r²SCAN+rVV10 shifted to the HSE06 gap predicts that Na$_2$CeNpTe$_4$ (P2/m) has a calculated onset–gap separation (E$_{onset}$ − E$_{gap}$) of 0.20 eV, a direct optical absorption onset E$_{onset}$ at 10 μm⁻¹ of 2.15 eV, a direct absorption coefficient at 589 nm of 7.2 per μm and a η$_{max}$ of an ideal 0.5 μm thick solar cell (direct transitions only) of 22.8 %.
r²SCAN+U gives NiTi$_3$V$_2$(PO$_4$)$_6$ (R3) an EFG V$_{zz}$ (Ni) of 0.54 ×10²¹ V/m², an EFG asymmetry parameter η at the Ni site of 0.00, a magnitude of e²qQ/h at the Ni site of 2.12 MHz and a position of the highest-frequency peak in the nickel NQR spectrum of 1.06 MHz.
DFT-r2SCAN predicts that La$_2$PdCuAs$_2$O$_2$ (P$\bar{4}$m2) has a G-modulus of 38.4 GPa, an elastic modulus of 101 GPa, a negative ratio of transverse to axial strain of 0.31, a density of 7.12 g/cm3, a bulk modulus under hydrostatic loading of 85.3 GPa and a universal anisotropy index (5G_V/G$_R$ + K$_V$/K$_R$ − 6) of 0.52.
DFT-r2SCAN gives WCo$_6$Al$_5$ (Cmmm) (remark: metallic, and in good metals electrons carry most of the heat) a ratio of bulk modulus to shear modulus of 1.66, a longitudinal sound velocity v$_L$ of 6.61 km s⁻¹, a speed of sound (transverse waves) of 3.82 km s⁻¹, a v$_m$ of 4.24 km s⁻¹, a Debye temperature of 553 K and a theoretical minimum κ$_L$ of 1.5 W m-1 K-1.
r²SCAN+U gives ordered Ba$_{0.5}$Ca$_{0.5}$Fe$_2$O$_4$ (P$\bar{3}$1m) a G-modulus of 41.4 GPa, an elastic modulus of 109 GPa, a negative ratio of transverse to axial strain of 0.32, a density of 4.48 g/cm3, a bulk modulus under hydrostatic loading of 102 GPa and a universal anisotropy index (5G_V/G$_R$ + K$_V$/K$_R$ − 6) of 0.17.
r²SCAN+rVV10 gives CsSmZnTe$_3$ (Cmcm) a G-modulus of 13.6 GPa, an elastic modulus of 33.8 GPa, a negative ratio of transverse to axial strain of 0.25, a density of 5.56 g/cm3, a bulk modulus under hydrostatic loading of 20.8 GPa and a universal anisotropy index (5G_V/G$_R$ + K$_V$/K$_R$ − 6) of 1.7. As measured, it has a density of 5.575 g/cm³ (orthorhombic, 153 K, calculated from X-ray cell).
r²SCAN+U shifted to the HSE06 gap predicts that ZnCoF6 (P-31c) has a long-wavelength limit of the optical refractive index n$_∞$ of 1.85, an electronic part of the relative permittivity (ε$_{el}$) of 3.41, an index of refraction at 589 nm of 1.93, a long-wavelength Δn of 0.030, an optical birefringence at 589 nm of 0.039 and an Abbe number V$_d$ of 14.
DFT-r2SCAN gives ScMgRhIr (F$\bar{4}$3m) a G-modulus of 73.4 GPa, an elastic modulus of 190 GPa, a negative ratio of transverse to axial strain of 0.29, a density of 9.67 g/cm3, a bulk modulus under hydrostatic loading of 155 GPa and a universal anisotropy index (5G_V/G$_R$ + K$_V$/K$_R$ − 6) of 0.04.